Calculated properties

MoMn2Ga (110) in No. 225, 4.1 Å film; r²SCAN (remark: doubtful); surface energy σ: 1.72 J/m²
In8Se3S in No. 8; HSEsol; computed band gap: 0.00 eV
Ru2CoAg (11-20) in No. 156, 8.1 Å film; r²SCAN (remark: doubtful); vacuum work function: 4.23 eV
Mg2ZrIr3 (010) in No. 65, 13.4 Å film; r²SCAN; surface energy σ: 2.30 J/m²
CaMnAsH in No. 129; SOGGA; density of electronic states g(E) within roughly 0.4 eV on either side of the Fermi level: 0.639 states/eV per atom; near-EF spin polarization: -3.37 %; maximum local spin moment: 3.245 μ_B
TaNb6Mo2 in C2/m, (100) surface, 9.7 Å film; r²SCAN; vacuum work function: 3.77 eV
AlB5N6 (100) in No. 5, 11.9 Å film; HSE06; computed minimum direct band gap: 3.471 eV
Pd5BiSe2 in No. 139; r2SCAN+D3(BJ); average volume per atom: 18.7 Å³ per atom